{"compound": "Ta₃Zr₂Si₄(0 1 0) slab", "space_group": "P2₁/c, No. 14", "system": "3.4 Å film", "method": "HSE", "remark": "doubtful: it includes the strain energy of another functional's geometry", "surface formation energy [J m⁻²]": 2.72}